First-principles data

| crystal | case | theory | remark | forward activation barrier from the adsorbed reactant [eV] | E<sub>TS</sub> − E(separately adsorbed products) [eV] | E<sub>TS</sub> relative to the gas-phase reactant [eV] |
|---|---|---|---|---|---|---|
| the reaction NH3* → NH2* + H* on Rh(111) precovered with 2.5 Me-amd per nm² | 1.57 nm² cell, Me-amd: N,N'-dimethylacetamidinate | rev-vdW-DF2 | this method missed its lab check on clean surfaces' barriers | 1.24 | 1.26 | 0.41 |